First-principles data

Compound & Space group & Functional & Result \\
\hline
Al2Ni3Y & Cmmm, orthorhombic & PET-OMat-S (machine-learned potential) & bulk modulus B 122 GPa \\
W2CoPt & Pmmm & WC & near-Fermi-level density of states (DOS, window half-width ≈ 0.2 eV) 0.713 states/eV per atom; mean carrier speed at the Fermi energy 3.237 10⁵ m/s; spin polarization near the Fermi level 25.10 %; largest local magnetic moment (spin contribution) 0.444 μB \\
LiTaRhTl & F-43m & vdW-DF-C09 & cell volume per atom 15.9 A^3/atom \\
CoGeRe & P-62m, hexagonal & PET-OMat-S (machine-learned potential) & cell volume per atom 13.2 A^3/atom \\